{"compound": "W₂Mo₂Ir₃Pt", "space_group": "Pmm2, orthorhombic", "method": "r2SCAN meta-GGA", "a-axis lattice constant [Å]": 4.449, "unit-cell parameter b [Å]": 5.513, "unit-cell edge length c [Å]": 4.854}
{"compound": "W3MoS6Te2", "space_group": "P3m1", "method": "r2SCAN+D3(BJ)", "a-axis lattice constant [Å]": 3.252, "unit-cell edge length c [Å]": 25.68}
{"compound": "Ta₂WCN₂", "space_group": "P3m1, trigonal", "method": "r2SCAN meta-GGA", "a-axis lattice constant [Å]": 2.930, "unit-cell edge length c [Å]": 8.628}
{"compound": "GaAl5P6", "space_group": "P31m", "system": "Ge substituting for P (site 2 of 3), 1 in 18", "method": "r2SCAN meta-GGA", "a-axis lattice constant [Å]": 6.694, "unit-cell edge length c [Å]": 6.399, "mean dopant-site bond length (CN = 4) [Å]": 2.438, "relative change in volume per atom [%]": 0.836}
{"compound": "MnBiNbO5", "space_group": "P1", "system": "Pb substituting for Bi, 1 in 4", "method": "HSE06 hybrid DFT", "a-axis lattice constant [Å]": 5.407, "unit-cell parameter b [Å]": 7.201, "unit-cell edge length c [Å]": 7.331, "mean dopant-site bond length (CN = 5) [Å]": 2.450, "relative change in volume per atom [%]": 0.061}
{"compound": "CaAu₅", "space_group": "P6/mmm, hexagonal", "system": "Ni substituting for Au (NiAu) (8-fold site), sublattice concentration 1/30", "method": "r2SCAN meta-GGA", "a-axis lattice constant [Å]": 5.542, "unit-cell edge length c [Å]": 4.605, "mean dopant-site bond length (CN = 8) [Å]": 2.644, "relative change in volume per atom [%]": -1.384}
{"compound": "Mo₂SSe₃", "system": "Cl substituting for Se (ClSe) (site 2 of 3) in a sheet, sublattice concentration 1/18", "method": "r2SCAN meta-GGA", "a-axis lattice constant [Å]": 3.291, "unit-cell parameter b [Å]": 5.701, "thickness between the outermost atoms [Å]": 3.355, "mean dopant-site bond length (CN = 3) [Å]": 2.484, "ΔA_atom/A_atom [%]": 0.486}
{"compound": "pyrochlore lanthanum stannate", "system": "Nb substituting for Sn (NbSn), sublattice concentration 1/8", "method": "HSE06 hybrid DFT", "a-axis lattice constant [Å]": 10.69, "mean dopant-site bond length (CN = 6) [Å]": 2.068, "relative change in volume per atom [%]": -0.170}
{"compound": "Zr2MoGe6", "space_group": "C222", "method": "r2SCAN meta-GGA", "a-axis lattice constant [Å]": 5.028, "unit-cell parameter b [Å]": 8.812, "unit-cell edge length c [Å]": 6.902, "density [g/cm³]": 7.756, "⟨dNN⟩ [Å]": 2.679, "minimum atomic pair distance r_min [Å]": 2.660}
{"compound": "GaAlAsSb", "space_group": "P1, triclinic", "method": "r2SCAN meta-GGA", "a-axis lattice constant [Å]": 4.187, "unit-cell parameter b [Å]": 8.383, "unit-cell edge length c [Å]": 9.314}
{"compound": "Sr₂PtPd₃Ga₄", "space_group": "P4̄m2, tetragonal", "system": "Pb substituting for Ga (PbGa) (site 1 of 3), sublattice concentration 1/16", "method": "r2SCAN meta-GGA", "a-axis lattice constant [Å]": 4.446, "unit-cell edge length c [Å]": 10.22, "mean dopant-site bond length (CN = 4) [Å]": 2.733, "relative change in volume per atom [%]": 1.508}
{"compound": "IrCu", "space_group": "Pmmn, orthorhombic", "method": "r2SCAN meta-GGA", "a-axis lattice constant [Å]": 2.682, "unit-cell parameter b [Å]": 4.358, "unit-cell edge length c [Å]": 4.515, "density [g/cm³]": 16.09, "⟨dNN⟩ [Å]": 2.616, "average bond length from Cu to its 12 closest atoms [Å]": 2.653}